Formula, Symmetry, Case, Theory, Remark, Result, measured
Ge1 Sb2 Se4, -, nanosheet, PBEsol, -, mean in-plane Young's modulus of the sheet 92.73 N/m, -
GaAl3As4, Amm2, -2.4% biaxial strain in the (100) plane, PBEsol, -, computed band gap 0.87 eV, "unstrained Ga0.25Al0.75As (alloy, F-43m): band gap 2.0 eV (300 K, indirect, Schottky barrier photoresponse)"
B5 C1 Mg3, Amm2, +2.4% equibiaxial strain in (010), PBE, -, longest distance from B to its first shell of neighbours 1.818 Å; strain normal to the (010) plane -0.564 %, -
BaCaZr2O6, P4/mmm, at 5 GPa, HSE06@PBE, -, computed smallest direct gap 5.497 eV, -
Hg2 S1 Se1, P3m1, -, LDA, -, volume 26.5 Å³ per atom, -
TiCoNiAl, P4mm, -, r2SCAN, -, magnetic moment 0.32 μB per atom, -
C1 Hf1 N1 Ta1, P3m1, -, LDA, doubtful: it includes the strain energy of another functional's geometry, formation energy -1.30 eV per atom, -
Fe1 Ga2 Pt1, P4/mmm, -, PBEsol, -, mean Fermi velocity 4.726 10⁵ m/s, -